Computed values

Crystal & System & Method & Remark & Result \\
\hline
slab model of the orthorhombic Pca21 Hf$_{0.5}$Zr$_{0.5}$O$_2$ (100) surface (free-standing, 6 cation layers) & polar axis c, Hf and Zr in alternating planes, 1×2 cell, bare, doped with 1 Mg for Hf and 1 O vacancy per 51 Å² cell, dopants in the outermost cation layer at the face with the lower vacuum level before doping & r²SCAN+rVV10 & not checked against measurements; the k-mesh can miss a band edge & ionisation energy at the face with the higher vacuum level before doping 7.59 eV; E$_{vac}$ − E$_{VBM}$ at the face with the lower vacuum level before doping 7.31 eV; electron affinity at the face with the higher vacuum level before doping 3.49 eV; electron affinity on the side that had the lower vacuum level in the undoped film 3.22 eV; calculated band gap (counting any surface states) 4.1 eV \\
a free-standing (101) film of 8 cation layers cut from polar orthorhombic (Pca21) Hf0.5Zr0.5O2 & polar axis c, Hf and Zr in alternate planes, with 3 NH3 taken up on each face per 37 Å² cell & one-shot HSE06 on r²SCAN+rVV10 orbitals and geometries & this method missed its lab check; it may have no barrier to the lower form; some molecules are loosely bound and turn easily; sensitive to the arrangement of H; only metastable; the k-mesh can miss a band edge & ionization energy from the bulk VBM at the positive polar surface 5.13 eV; bulk-referenced ionization potential of the negatively polarized surface 6.22 eV \\
slab model of the orthorhombic Pca21 ZrO$_2$ (010) surface (free-standing, 6 cation layers) & polar axis c, 2×1 cell, bare, doped with 1 La for Zr and 1 interstitial H per 54 Å² cell, dopants in the middle layers & one-shot HSE06 on r²SCAN+rVV10 orbitals and geometries & not checked against measurements; the doped film is only metastable; the k-mesh can miss a band edge & IP (surface with the higher vacuum level) 8.81 eV; ionisation potential referenced to the lower of the two faces' vacuum levels 8.24 eV; electron affinity (EA) at the higher-vacuum-level face 3.93 eV; χ (surface with lower E$_{vac}$) 3.36 eV; calculated band gap (counting any surface states) 4.9 eV \\
free-standing Al$_2$O$_3$(010) (θ parent phase, C2/m, thickness of 7 cation layers) & clean slab, indexed to a 11.8 × 2.9 × 5.6 Å bulk cell & r²SCAN+rVV10 & not checked against measurements; the k-mesh can miss a band edge & mean ionization potential (IP) of the top and bottom surfaces 7.29 eV; electron affinity averaged over both surfaces 3.66 eV \\
slab model of the orthorhombic Pca21 ZrO$_2$ (010) surface (free-standing, 6 cation layers) & polarization axis c, 2×1 in-plane supercell, no surface passivation, 2 Zr replaced by Al plus 1 O vacancy per 54 Å², substitution one cation layer below the outermost & one-shot HSE06 on r²SCAN+rVV10 orbitals and geometries & not checked against measurements; the k-mesh can miss a band edge & vacuum level on the side nearer the dopants minus the valence band edge energy 8.33 eV; IE (face away from the dopants) 8.77 eV; dopant-side electron affinity 3.12 eV; electron affinity of the far surface 3.56 eV; calculated band gap (counting any surface states) 5.2 eV \\
isolated slab with 6 metal-atom layers built from bulk P21/c Hf$_{0.5}$Zr$_{0.5}$O$_2$ in the (001) orientation & Hf and Zr in alternate planes, 2×1 cell, bare, doped with 1 Ta for Hf and 1 N for O per 53 Å² cell, dopants in the middle layers & r²SCAN+rVV10 & not checked against measurements; the k-mesh can miss a band edge & ionisation energy at the face with the higher vacuum level before doping 8.02 eV; E$_{vac}$ − E$_{VBM}$ at the face with the lower vacuum level before doping 7.33 eV; electron affinity at the face with the higher vacuum level before doping 3.99 eV; electron affinity on the side that had the lower vacuum level in the undoped film 3.30 eV; calculated band gap (counting any surface states) 4.0 eV \\
isolated slab with 6 metal-atom layers built from bulk P21/c ZrO$_2$ in the (001) orientation & 2×1 cell, bare, 2 Nd on Zr sites and 1 O vacancy per 54 Å² cell, dopants in the outermost cation layer & r²SCAN+rVV10 & not checked against measurements; includes a lasting rearrangement of the host; the k-mesh can miss a band edge; 4f levels left out & vacuum level on the side nearer the dopants minus the valence band edge energy 6.19 eV; IE (face away from the dopants) 8.09 eV; dopant-side electron affinity 1.92 eV; electron affinity of the far surface 3.83 eV; calculated band gap (counting any surface states) 4.3 eV \\
a free-standing (001) film of 10 cation layers cut from rutile (P42/mnm) SnO2 & with 1 HF taken up on each face per 23 Å² cell & one-shot HSE06 on r²SCAN+rVV10 orbitals and geometries & this method missed its lab check; sensitive to the arrangement of H; the k-mesh can miss a band edge & ionization energy from the bulk VBM at the surface with the higher vacuum level 9.38 eV; depth of the bulk valence band maximum below the lower of the two surface vacuum levels 9.32 eV \\
unsupported ultrathin film of rutile-phase TiO$_2$ (P42/mnm) consisting of 6 cation planes parallel to (110) & 2×1 cell, bare, 2 In_Ti + 1 V_O per 38 Å² cell, dopants in the second cation layer & one-shot HSE06 on r²SCAN+rVV10 orbitals and geometries & not checked against measurements; the k-mesh can miss a band edge & vacuum level on the side nearer the dopants minus the valence band edge energy 7.93 eV; IE (face away from the dopants) 8.28 eV \\
isolated slab with 5 metal-atom layers built from bulk P21/c HfO$_2$ in the (010) orientation & bare surfaces & HSE06 on r²SCAN+rVV10 geometries & not checked against measurements; the k-mesh can miss a band edge & mean ionization potential (IP) of the top and bottom surfaces 8.98 eV; electron affinity averaged over both surfaces 3.97 eV \\
free-standing wz-AlN(10$\bar{1}$0) (bulk space group P6_3mc, thickness of 6 cation layers) & bare 3×2 supercell of 92 Å² with 1 Y substituting for Al, dopants in the surface cation layer & one-shot HSE06 on r²SCAN+rVV10 orbitals and geometries & not checked against measurements; the k-mesh can miss a band edge & vacuum level on the side nearer the dopants minus the valence band edge energy 5.44 eV; IE (face away from the dopants) 6.31 eV; dopant-side electron affinity 1.89 eV; electron affinity of the far surface 2.77 eV; calculated band gap (counting any surface states) 3.5 eV \\
vacuum-separated Hf$_{0.5}$Zr$_{0.5}$O$_2$ (101) slab containing 6 cation planes and constructed from the tetragonal structure (space group P42/nmc) & indexed on a 3.6 × 3.6 × 5.2 Å cell, Hf and Zr in alternate planes, with 2 H2O taken up on each face, doped with 1 Si for Hf per 45 Å² cell, dopants in the outermost cation layer at the face with the higher vacuum level before doping & r²SCAN+rVV10 & not checked against measurements; sensitive to the arrangement of H; the k-mesh can miss a band edge & ionisation energy at the face with the higher vacuum level before doping 6.65 eV; E$_{vac}$ − E$_{VBM}$ at the face with the lower vacuum level before doping 6.56 eV; electron affinity at the face with the higher vacuum level before doping 2.20 eV; electron affinity on the side that had the lower vacuum level in the undoped film 2.12 eV; calculated band gap (counting any surface states) 4.5 eV \\
slab model of the orthorhombic Pca21 Hf$_{0.5}$Zr$_{0.5}$O$_2$ (010) surface (free-standing, 6 cation layers) & polar axis c, Hf and Zr in alternate planes, 2×1 cell, bare, doped with 1 Sr for Hf and 1 O vacancy per 53 Å² cell, dopants in the second cation layer & one-shot HSE06 on r²SCAN+rVV10 orbitals and geometries & not checked against measurements; the k-mesh can miss a band edge & vacuum level on the side nearer the dopants minus the valence band edge energy 8.12 eV; IE (face away from the dopants) 8.88 eV; dopant-side electron affinity 2.70 eV; electron affinity of the far surface 3.46 eV; calculated band gap (counting any surface states) 5.4 eV \\
a free-standing (001) film of 6 cation layers cut from monoclinic (P21/c) Hf0.5Zr0.5O2 & Hf and Zr in alternate planes, 2×1 cell, bare, doped with 1 Ce for Hf per 53 Å² cell, dopants in the second cation layer at the face with the lower vacuum level before doping & r²SCAN+rVV10 & not checked against measurements; the k-mesh can miss a band edge & ionisation energy at the face with the higher vacuum level before doping 7.83 eV; E$_{vac}$ − E$_{VBM}$ at the face with the lower vacuum level before doping 7.34 eV; electron affinity at the face with the higher vacuum level before doping 5.90 eV; electron affinity on the side that had the lower vacuum level in the undoped film 5.41 eV; calculated band gap (counting any surface states) 1.9 eV \\